Calculated properties

SrScAu₂Ga₂ in P3̄m1, #164; LDA+U; DOS near EF (about ±0.2 eV): 0.476 states/eV per atom
Ti₅Ga in Cmmm, #65, +3% uniaxial strain along [001], other dimensions held; PBEsol; DOS near EF (about ±0.2 eV): 1.316 states/eV per atom; strain energy Es: 7.027 meV/atom; stress along the uniaxial loading direction (positive for tension): 4.396 GPa
CoNiAl₂ in P4/mmm, #123; LDA; DOS near EF (about ±0.2 eV): 0.731 states/eV per atom; average vF: 3.499 10⁵ m/s; spin polarization near EF: -1.93 %; maximum atom-resolved spin moment: 0.099 μB
RhIn₆ in P4/mmm, #123; BEEF-vdW; DOS near EF (about ±0.2 eV): 0.531 states/eV per atom
TiPdZn2 in Pmmn; SCAN; DOS near EF (about ±0.2 eV): 0.445 states/eV per atom
KCo2As2 in I4/mmm; r2SCAN+rVV10; DOS near EF (about ±0.2 eV): 0.387 states/eV per atom
LaPdCu₂ in R3m, #160; MN12-L; DOS near EF (about ±0.2 eV): 0.496 states/eV per atom; average vF: 4.306 10⁵ m/s
GaSn in P-6m2; HSE06 (remark: doubtful: it relaxed to a cell whose proportions differ from the given one's by over 8%); DOS near EF (about ±0.2 eV): 0.395 states/eV per atom; average vF: 13.71 10⁵ m/s
ordered Ge₀.₅Si₂.₅C in R3m, #160; r2SCAN+SOC; DOS near EF (about ±0.2 eV): 0.132 states/eV per atom
Heusler FeCo2In in Fm-3m; r2SCAN; DOS near EF (about ±0.2 eV): 0.677 states/eV per atom; average vF: 3.595 10⁵ m/s; spin polarization near EF: -50.44 %; maximum atom-resolved spin moment: 3.066 μB
IrPt₅Ni₃ in P31m, #157; PBEsol; DOS near EF (about ±0.2 eV): 1.676 states/eV per atom; spin polarization near EF: -26.75 %; G_VRH: 107.1 GPa; modulus of elasticity (Hill average): 283.2 GPa; elastic stiffness coefficient c11: 456.1 GPa; elastic stiffness coefficient c12: 207.8 GPa
Zr₄BN₃ in Pm3̄m, #221; optB88-vdW; DOS near EF (about ±0.2 eV): 0.323 states/eV per atom
Ta₂Nb₂Pt in Cm, #8, +3.6% uniaxial strain along [010]; r2SCAN; DOS near EF (about ±0.2 eV): 0.762 states/eV per atom; strain energy Es: 11.07 meV/atom; stress along the uniaxial loading direction (positive for tension): 5.485 GPa
YTi₂Rh₃ in P4/mmm, #123, on the lattice of YHf2Rh3; PBEsol; DOS near EF (about ±0.2 eV): 0.946 states/eV per atom
Ti₂MoSb in P4/mmm, #123; rSCAN; DOS near EF (about ±0.2 eV): 0.744 states/eV per atom; average vF: 3.419 10⁵ m/s
YLaPdCu in F-43m; optB88-vdW; DOS near EF (about ±0.2 eV): 0.782 states/eV per atom; average vF: 4.234 10⁵ m/s
Ga₂Al₂BSb₅ in R3m, #160; r2SCAN+rVV10; DOS near EF (about ±0.2 eV): 0.029 states/eV per atom
Mg₂YAg in F4̄3m, #216; MS0; DOS near EF (about ±0.2 eV): 0.581 states/eV per atom; average vF: 4.547 10⁵ m/s
BaSr2SnC in P4/mmm; HSE06; DOS near EF (about ±0.2 eV): 0.443 states/eV per atom; G_VRH: 30.01 GPa; modulus of elasticity (Hill average): 70.68 GPa; elastic stiffness coefficient c11: 76.99 GPa; elastic stiffness coefficient c12: 16.67 GPa; elastic stiffness coefficient c13: 13.27 GPa
HfTiSe4 in P2/m, at 4 GPa; LDA; DOS near EF (about ±0.2 eV): 0.258 states/eV per atom
Ag₃Cu in I4/mmm, #139; r2SCAN+rVV10; DOS near EF (about ±0.2 eV): 0.266 states/eV per atom; average vF: 13.09 10⁵ m/s
Ni₂Au in I4/mmm, #139; AM05; DOS near EF (about ±0.2 eV): 1.545 states/eV per atom; average vF: 2.216 10⁵ m/s; spin polarization near EF: -75.88 %; maximum atom-resolved spin moment: 0.530 μB
Nb₂WMo₂ in I4/mmm, #139; PBEsol+SOC; DOS near EF (about ±0.2 eV): 0.539 states/eV per atom
LaNi₂SbC in Cmcm, #63; vdW-DF2; DOS near EF (about ±0.2 eV): 0.882 states/eV per atom